{"formula": "HI oxidative addition at Rh(Me-amd)(CO)₂ forming RhH(Me-amd)I(CO)₂ in the gas phase", "case": "Me-amd: N,N'-dimethylacetamidinate", "xc": "transition-state theory with Eckart tunneling on ωB97M-V//ωB97X-D3(BJ)", "remark": "this method missed its lab check on rates; may be far slower at low pressure", "common logarithm of the limiting high-pressure reaction probability per collision at 100 °C": -7.0, "common logarithm of the limiting high-pressure reaction probability per collision at 200 °C": -6.5, "common logarithm of the limiting high-pressure reaction probability per collision at 300 °C": -6.1, "common logarithm of the limiting high-pressure reaction probability per collision at 400 °C": -5.9}
{"formula": "protolytic elimination of C₂H₆ from Al(C₂H₅)(CH₃O)₂ + CH₃OH to form Al(CH₃O)₃ in the gas phase", "xc": "transition-state theory with Eckart tunneling on ωB97M-V//ωB97X-D3(BJ)", "remark": "this method missed its lab check on rates; overstated, as the saddle lies below the reactants", "common logarithm of the limiting high-pressure reaction probability per collision at 100 °C": -4.0, "common logarithm of the limiting high-pressure reaction probability per collision at 200 °C": -4.3, "common logarithm of the limiting high-pressure reaction probability per collision at 300 °C": -4.5, "common logarithm of the limiting high-pressure reaction probability per collision at 400 °C": -4.6}
{"formula": "protolytic ligand substitution of HfI₄(g) with HN(CH₃)₂(g) that produces Hf(N(CH₃)₂)I3(g) and releases HI(g)", "xc": "transition-state theory with Eckart tunneling on ωB97M-V//ωB97X-D3(BJ)", "remark": "this method missed its lab check on rates", "common logarithm of the limiting high-pressure reaction probability per collision at 100 °C": -11.3, "common logarithm of the limiting high-pressure reaction probability per collision at 200 °C": -9.9, "common logarithm of the limiting high-pressure reaction probability per collision at 300 °C": -9.0, "common logarithm of the limiting high-pressure reaction probability per collision at 400 °C": -8.3}
{"formula": "gas-phase ligand exchange InCl3 + Si(CH3)3(N(CH3)2) → In(N(CH3)2)Cl2 + SiCl(CH3)3", "xc": "transition-state theory with Eckart tunneling on ωB97M-V//ωB97X-D3(BJ)", "remark": "not checked against measurements; the pair may be trapped as a complex", "common logarithm of the limiting high-pressure reaction probability per collision at 100 °C": -10.9, "common logarithm of the limiting high-pressure reaction probability per collision at 200 °C": -10.2, "common logarithm of the limiting high-pressure reaction probability per collision at 300 °C": -9.6, "common logarithm of the limiting high-pressure reaction probability per collision at 400 °C": -9.2}